First-principles data

## gaseous FeCp(CO)2, name: dicarbonyl(cyclopentadienyl)iron
r2SCAN-D4//ωB97X-D3(BJ) results
adiabatic ionization potential: 7.40 eV

## gaseous BMe2(NH2), name: aminodimethylborane
CCSD(T)//ωB97X-D3(BJ) results
remark: not checked against measurements
adiabatic ionization potential: 9.78 eV